* MgZnSSe [R3m], biaxial ε∥ = -1.5%, (10-10) plane: DFT (LDA) energy relative to the unstrained cell 3.276 meV/atom, mean in-plane stress, positive in tension -1.593 GPa
* Ag2CdSiS4 [Pmn21], -0.8% biaxial strain in the (010) plane: PBEsol+D3 energy relative to the unstrained cell 0.571 meV/atom, mean in-plane stress, positive in tension -0.548 GPa
* Al2BAs3 [Imm2], biaxial ε∥ = +0.5%, (100) plane: PBEsol+D3 energy relative to the unstrained cell 0.606 meV/atom, mean in-plane stress, positive in tension 1.072 GPa
* ordered In0.8Ga0.2Sb [Imm2], biaxial ε∥ = -2.4%, (001) plane: DFT (LDA) energy relative to the unstrained cell 8.361 meV/atom, mean in-plane stress, positive in tension -1.776 GPa
* MgGeN2 [P3m1], -3% strain along [0001], no Poisson relaxation: PET-MAD-S 1.6 (machine-learned potential) energy relative to the unstrained cell 10.84 meV/atom, uniaxial stress, positive in tension -9.694 GPa
* CaGeO3 perovskite [Pnma], +1% uniaxial strain along [001]: r2SCAN+D3(BJ) energy relative to the unstrained cell 0.888 meV/atom, uniaxial stress, positive in tension 2.792 GPa
* BaNiO3 [P63mc], [11-20] axis strained uniaxially by -1.5%: optB88-vdW (remark: doubtful) energy relative to the unstrained cell 1.533 meV/atom, uniaxial stress, positive in tension -2.450 GPa
* Ba6SrCa2Zn3 [Cmm2], +1.5% biaxial strain in the (001) plane: hybrid DFT (HSE06) (remark: doubtful) energy relative to the unstrained cell 1.793 meV/atom
* rock-salt BaO, [001] axis strained uniaxially by +1.6%: DFT (r2SCAN) energy relative to the unstrained cell 1.694 meV/atom, uniaxial stress, positive in tension 1.547 GPa
* AlAsO4 [P3121], biaxial ε∥ = +0.75%, (0001) plane: DFT (r2SCAN) energy relative to the unstrained cell 0.324 meV/atom, mean in-plane stress, positive in tension 0.497 GPa
* Si2CSn [Fmm2], biaxial ε∥ = +1.5%, (010) plane: DFT-PBEsol energy relative to the unstrained cell 5.022 meV/atom, mean in-plane stress, positive in tension 2.948 GPa
* Zn3MoN4 [Pmn21], -1% biaxial strain in the (001) plane: r2SCAN+SOC energy relative to the unstrained cell 2.234 meV/atom, mean in-plane stress, positive in tension -2.987 GPa